Simulation summary

- wurtzite GaN (P63mc), Fe on Ga's site, charge -1, spin 2, about Cs symmetry, nucleus: Ga with 4 N at 1.90 to 1.96 Å, 3.19 Å from the atom with the most spin, mean of 2 alike: PBEsol on HSE06 geometries (remark: not a gapped ground state in this method; the isotropic part lacks core polarization) isotropic hf interaction constant a of ⁶⁹Ga 5.88 MHz, axial hyperfine coupling constant b of ⁶⁹Ga (with A∥ = a + 2b) 0.56 MHz